Within r²SCAN on r²SCAN+rVV10 geometries, a surface Hf atom (bonded to 5 O and F, and to N of the adsorbate; 3.3 Å below the adsorbate-free surface's top heavy atom) beside intact adsorbed HfCp(NMe2)3 on a-HfO2 (6.7 F/nm²) (adsorbate coverage of 0.84 per nm²) (remark: one small patch, and a learned potential made the glass; the surface is metastable, as it has a lower form) is found to have a ground-state Bader charge of Hf of 2.64 e and a q_Bader(Hf) with the core hole (hole charge included) of 2.76 e.

A Zn atom (bonded to 4 O; 3.47 Å from the defect) at an O vacancy holding one H (charge -1; as H on metal; the missing O was bonded to 3 Ga; nearest metals Ga at 1.2 Å, Ga at 1.8 Å, Ga at 2.8 Å, Ga at 2.9 Å and Zn at 3.5 Å) in amorphous gallium-zinc oxide (2:1 Ga:Zn) was studied in LAK on r²SCAN geometries (remark: such values missed their lab check; a learned potential made the glass; metals trap two of the electrons), where its ⁶⁷Zn NQCC (C_Q) equals 25.3 MHz.

F transfer from adsorbed SiClF2 to the Mo/Si-terminated tetragonal MoSi2(110) surface to give SiClF* and F* was studied in rev-vdW-DF2 (remark: not checked against measurements), where its ΔE_rxn (species adsorbed separately) equals 0.65 eV.

Within transition-state theory on rev-vdW-DF2, a single Na adatom on monolayer h-BN (remark: the same calculation in r2SCAN+rVV10 missed its lab check on barriers; a barrier under about 0.01 eV isn't resolved; the prefactor is assumed, and may be tenfold off; only a scale, as the barrier is under 3 kT) is found to have a single-path hopping rate in the most favorable direction at 25 °C of 5.7e+12 s⁻¹, a single-path hopping rate in the most favorable direction at 100 °C of 7.3e+12 s⁻¹, a single-path hopping rate in the most favorable direction at 250 °C of 1e+13 s⁻¹ and a single-path hopping rate in the most favorable direction at 400 °C of 1.4e+13 s⁻¹.

the elementary step Al(N(CH3)2)3Cl* → Al(N(CH3)2)2Cl* + N(CH3)2* over the Al–Ru-terminated (110) surface of RuAl was studied in rev-vdW-DF2 (remark: this method puts whole depositions too far uphill), where its ΔE_rxn (species adsorbed separately) equals -0.45 eV.

Within DD-PBE0 on HSE06 geometries, the O-S pair (O_i–S_Ge) in Ge-I (at the measured lattice, charge +1, spin 1/2, about C1 symmetry, nucleus: Ge with 4 Ge at 2.43 to 2.45 Å, 2.43 Å from the atom with the most spin) (remark: rough, as it's sensitive to the k-mesh; the isotropic part lacks core polarization) is found to have an isotropic ⁷³Ge hyperfine constant of -8.12 MHz and an anisotropic ⁷³Ge hyperfine coupling constant b (A∥ = a + 2b) of -1.25 MHz.

Interstitial O (charge 0; 3.2 Å into the amorphous InGaZnO4 from the interface; nearest its centre are O at 0.0 Å, O at 1.5 Å and In at 2.2 Å) in a stack of amorphous SiO2 on amorphous InGaZnO4 was studied in PBEsol on HSE06 geometries (remark: atoms' shifts narrowly missed their lab check; one small model of the interface; includes a wider rearrangement of the stack), where its initial-state contribution to the defect-induced O 1s binding-energy shift ΔEB of an individual atom 3.2 Å from the defect center (algebraically higher of 2 distinct shifts at that distance) equals -0.14 eV, its O 1s ΔBE due to the defect (initial state, single atom, r = 3.3 Å from the defect centre) equals -0.31 eV, its defect-induced Ga 2p core-level binding energy shift (initial-state approximation, single atom at 3.3 Å from the defect centre, lower-valued of 2 groups there) equals -0.15 eV and its initial-state contribution to the defect-induced Ga 2p binding-energy shift ΔEB of an individual atom 3.3 Å from the defect center (algebraically higher of 2 distinct shifts at that distance) equals 0.00 eV.

Within RPBE on rescaled r²SCAN geometries, a freestanding NW (wire axis ∥ [001], D = 0.95 nm) of PtSi (Pnma, orthorhombic) (28 atoms/cell, cell formula Pt14Si14, 300 K, I ∥ wire axis) (remark: not checked against measurements; partly reconstructed from the ideal cut) is found to have a ballistic conductance Gb of 2.32 G₀, a ballistic conductance per unit cross-sectional area of 0.248 ×10¹⁵ S/m², a per-area ballistic conductance ratio (G/A)/(G/A)_bulk of 0.646 and a conductivity ratio σ/σ_bulk assuming equal, constant relaxation times of 0.207.

Within ωB97M-V/SMD//B3LYP-D4, the intermediate in the aqueous cleavage of the Si-O bond of Si(OSiH3)(OH)2-OSiH3 (a cluster model of SiO2) by water (1 further explicit water, in pure water, associative path; at this point: adduct) is found to have a Wiberg bond index of the Si–O bond to the leaving group of 0.30, an intrinsic atomic orbital partial charge on the central silicon atom of 1.89 e and a q_IAO(leaving O) of -0.84 e.

Within rev-vdW-DF2//r²SCAN+rVV10, SiH2(NHtBu)2 adsorbed on bare β-Ga2O3(010) (coverage 0.49 per nm², reacted: split into SiC4H11N (on Ga and O) and C4H11N (unbound), 1 Si-H and 1 Si-N bonds opened and 1 N-H bond formed) (remark: not checked against measurements; the surface is metastable, as it has a lower form; other products may be lower) is found to have an E_ads for reactive adsorption from the gas phase (negative if exothermic) of -3.67 eV.

Within rev-vdW-DF2, AlH2(hfac) adsorbed on Al/Cu-terminated η2-CuAl(001) (axes b < c < a) (hfac: hexafluoroacetylacetonate) (remark: this method missed its lab check on binding energies) is found to have a harmonic ΔG_ads at 200 °C, 10 Pa of -1.87 eV, a harmonic ΔG_ads at 300 °C, 10 Pa of -1.55 eV and a harmonic ΔG_ads at 400 °C, 10 Pa of -1.24 eV.

the reaction Cu(dmap)2* → Cu(CH3N(CH3)CH2CH(CH2)O)(dmap)* + H* on Al-terminated θ-CuAl2(001) precovered with 5.5 C2H5 per nm² (1.83 nm² cell, dmap: 1-dimethylamino-2-propoxide) was studied in rev-vdW-DF2 (remark: this method missed its lab check on clean surfaces' barriers; the surface itself rearranges; the layer rearranges into a higher form than its reference, and a lower one may exist; an adsorbed state may be short-lived; it may split as it lands), where its reaction barrier measured from the adsorbed reactant equals 1.52 eV.

an O vacancy with added F near the interface of SiO2 on Si(001) (model 3) (0.4 Å into the amorphous SiO2 from interface 1) was studied in HSE (remark: one site in one model; the passivant doesn't stay bonded at the defect; its rebonding leaves an atom further out short of a bond; its depth differs with its charge; not checked against measurements), where its passivation reaction energy ΔEr (products minus reactants, F2 molecules as the atom reservoir, EF at mid-gap of Si) equals -3.66 eV and its reaction energy ΔE of defect + HF → passivated defect + 1/2 H2 (Fermi level at Si midgap, negative when exothermic) equals -0.76 eV.

Within r²SCAN+rVV10, OH adsorbed on Si(100)-(2×1), with one Br on each dimer atom (coverage 0.85 per nm², intact) (remark: a bond of the surface opens) is found to have a shortest bond length between an O atom of the adsorbate and an Si atom of the surface of 1.64 Å, a min. d(H···Br), H-bond with the adsorbed molecule's O-H as the donor of 2.26 Å and a largest O-H bond length change upon adsorption of -0.003 Å.

Within LAK on r²SCAN geometries, an O atom (bonded to 4 In; 3.18 Å from the defect) at an O vacancy with one H 2.8 Å away (charge -1; as H on metal; the missing O was bonded to 3 In; the metals nearest to the vacant site are In at 1.6 Å, In at 1.8 Å, In at 2.3 Å, In at 3.2 Å and Ga at 3.6 Å) in amorphous In-Ga-Zn oxide (In:Ga:Zn = 3:1:1) (remark: such values missed their lab check; a learned potential made the glass; it may ionize in a larger cell; metals trap two of the electrons, and in HSE06 such forms are almost never as stable as charge +1) is found to have a nuclear quadrupole coupling constant C_Q of ¹⁷O of 1.60 MHz.

The H-La pair (H_i–La_Hf) in ordered Hf0.5Zr0.5O2 (Pc, monoclinic) (polar orthorhombic phase, Hf and Zr in alternate (001) planes, charge -2, C1 symmetry, local vibrational mode: the 3rd highest of 3) was studied in r²SCAN, where its fraction of the mode's kinetic energy localized on the defect's H atom equals 0.93 and its squared amplitude of the normalised mass-weighted eigenvector on one O atom at a distance of 2.22 Å from the defect H equals 0.03.

Within r²SCAN+rVV10, the etch step (*O)SiCl3 + HF(g) → *OH + SiCl3F(g) (HF breaking the last Si-O back bond; once the site has reacted with 2 HCl) on α-cristobalite SiO2(101) surface with 4.9 single silanols/nm² (simulation box with 1.63 nm² in-plane area) is found to have a vacuum-aligned HOMO level of the starting slab of -8.18 eV, a slab LUMO energy vs. vacuum before the reaction step of -1.56 eV, a highest occupied orbital energy ε_HOMO of the slab relative to E_vac (post-step, any volatile product removed) of -8.21 eV and a slab LUMO energy vs. vacuum after reaction, with any gas-phase product removed of -1.53 eV.

Within rev-vdW-DF2, an ordered monolayer of the carboxylic acid C13H23F3O2 (R-COOH → RCOO* + H*, R = 12,12,12-trifluorododecyl, H* on a surface anion) on bare (10-10)-oriented GaN surface (surface density 4.06 molecules per nm², 2 in each cell) (remark: this kind of calculation missed its lab check) is found to have a monolayer height, measured from the uncoated surface's highest atom to the molecules' highest atom with H omitted of 15.1 Å.

Within r²SCAN, interstitial O in amorphous In-Ga-Zn oxide (In:Ga:Zn = 1:4:1) (at a site where it rests at charge 0 as a peroxide ion, with O bonded to Ga at 2.06 Å, In at 2.26 Å, Zn at 2.29 Å, and O bonded to Ga at 1.97 Å, In at 2.17 Å) (remark: a learned potential made the glass; not checked against measurements, and a related check on crystals missed; a single hole may be bound too weakly; one site in one model) is found to have a (-1/-2) CTL above the VBM of 0.67 eV.

the reaction ScCp2Cl(g) + 2 SiH4(g) → ScSi(s) + 2 CpH(g) + SiH3Cl(g) + 3/2 H2(g) was studied in r²SCAN+rVV10//rev-vdW-DF2 (remark: this method missed its lab check, putting depositions too far uphill), where its ΔE_rxn (electronic) equals 1.93 eV, its Gibbs free energy change at 200 °C for gaseous reactants and products each at 1 bar equals 1.01 eV, its Gibbs free energy change at 300 °C for gaseous reactants and products each at 1 bar equals 0.81 eV and its Gibbs free energy change at 400 °C for gaseous reactants and products each at 1 bar equals 0.62 eV.

The reaction H2(g) + Cl* → H* + HCl(g) (exchange with a surface group; the molecule's H atom bonds to the surface group's Cl atom, and the rest of the molecule stays on the surface) at a surface Ga atom on otherwise clean A-face GaAs(111) in the 2×2 reconstruction (neighbouring As atom carrying H, lateral cell area 1.66 nm²) was studied in transition-state theory on r²SCAN+rVV10 (remark: not checked against measurements; the products lie above the transition state), where its log10 of the reaction rate per free site in s⁻¹ from the gas at 1 Torr and 400 °C equals -1.3, its log10 of the reaction rate per free site in s⁻¹ from the gas at 1 Torr and 550 °C equals 0.0 and its log10 of the reaction rate per free site in s⁻¹ from the gas at 1 Torr and 700 °C equals 0.9.

Within r²SCAN+rVV10, a shorted FeCAP made of (001)-oriented Pca21 Hf0.5Zr0.5O2 and (100)-oriented, oxygen-terminated IrO2 electrodes (8 cation planes thick, ordered alloy, rutile IrO2 strained to fit the film, abrupt single-domain model, polarization counted from cubic fluorite, with 1/2 N added for each outermost cation at its top interface, polarized toward the top interface, at the interface that the polarization points away from) (remark: not checked against measurements; the film reconstructed here) is found to have a density of atomic contacts across the interface between film-side O and electrode-side Ir of 7.6 per nm², a minimum O(film)–Ir(electrode) interatomic distance d_min of 1.85 Å, an average O–Ir contact length (O in the film, Ir in the electrode) of 1.93 Å, a density of atomic contacts across the interface between film-side Zr and electrode-side O of 5.0 per nm², a minimum Zr(film)–O(electrode) interatomic distance d_min of 2.16 Å and an average Zr–O contact length (Zr in the film, O in the electrode) of 2.37 Å.

V impurity in Al3Ru2 (I4/mmm, tetragonal) (rich limits from the elemental reference phases or the onset of spontaneous vacancy formation, neglecting secondary compound phases) was studied in optB86b-vdW on r²SCAN geometries (remark: the same calculation in r2SCAN missed its lab check), where its equilibrium Ea for Al-vacancy-assisted diffusion from the ground-state site, Ru-rich equals 2.74 eV and its equilibrium activation energy for diffusion by the Al vacancy mechanism, relative to its most stable site (Al-rich limit) equals 4.50 eV.

Within LC-ωPBE-D3(BJ)/SMD//B3LYP-D4, cleavage of the scandium-nitrogen (Sc-N) bond of the ScN model cluster ScF2(H2O)-NHSc(OH)2(H2O) by H2O2 in water, the O-O bond of H2O2 remaining whole (alternative path (not the lowest found) with the incoming ligand adding to the metal first, 3 extra explicit waters, 1 M etchant) (remark: this method missed its lab check; the metal has fewer neighbors than in many solids, so may react far more easily than its film; the metal may hold too few waters; ωB97M-V's barriers on metals are below measured ones; forms with a further bridge, which can be much lower, were left out) is found to have a maximum Gibbs energy rise from the reactants or any minimum to a later transition state at 25 °C of 55.0 kJ/mol.